First-principles data

When the gas-phase ligand-exchange reaction IrCl(CO)₃ + Al(CH₃)₃ → Ir(CH₃)(CO)₃ + Al(CH₃)₂Cl is calculated with ωB97X-D3(BJ), the 298 K reaction entropy at 1 bar is 9.1 J/(mol K).

When one additional Ir atom in an sp²-bonded amorphous BN network (total charge 0, sample mean over the set of cells) is calculated with DD-PBE0 on r2SCAN geometries (remark: not checked against measurements; the glass is a bond-switching model; the guest binds to a flaw of the glass in some cells; the glass settles at the lowest site, which raises the barrier; a lower path may be missing), the E_m (10 Å, from lowest-energy site) is 2.93 eV.